Crystal & Space group & Functional & Result \\
\hline
K$_3$Ta$_3$O$_6$(BO$_3$)$_2$ & P$\bar{6}$2m & Boltzmann equation in r2SCAN & share of the lattice thermal conductivity that is tunnelling between modes at 300 K by the Boltzmann equation in r2SCAN 28.00 %; ratio of the best direction's lattice thermal conductivity to the worst's at 300 K by the Boltzmann equation in r2SCAN 3.18; lattice thermal conductivity in its worst direction at 300 K by the Boltzmann equation in r2SCAN 1.32 W/(m K); mean width of the phonons, as a share of their frequency, at 300 K by the Boltzmann equation in r2SCAN 5.60 %; mean lattice thermal conductivity in r2SCAN at 300 K 2.28 W/(m K) \\
AgMgGaTe$_3$ & Cm & Boltzmann equation in r2SCAN+rVV10 & share of the lattice thermal conductivity that is tunnelling between modes at 300 K by the Boltzmann equation in r2SCAN 3.11 %; ratio of the best direction's lattice thermal conductivity to the worst's at 300 K by the Boltzmann equation in r2SCAN 1.50; lattice thermal conductivity in r2SCAN with dispersion forces at 300 K in the worst direction 1.68 W/(m K); mean width of the phonons, as a share of their frequency, at 300 K by the Boltzmann equation in r2SCAN 2.65 %; mean lattice thermal conductivity at 300 K by the Boltzmann equation in r2SCAN 1.98 W/(m K) \\